{"compound": "orthorhombic calcium titanate(001) surface", "system": "8.0 Å slab", "method": "r²SCAN", "average distance from each atom to its closest neighbor [angstrom]": 1.969, "vertical distance between the film's topmost and bottommost nuclei [angstrom]": 7.219, "minimum nearest-neighbour distance [angstrom]": 1.757}
{"compound": "TiV₅Sb₂", "space_group": "P4̄m2", "system": "neutral Sb on the Ti site (Sb(Ti)), 32-atom supercell, elemental reference states", "method": "r²SCAN", "defect formation enthalpy ΔHf [eV]": 2.79}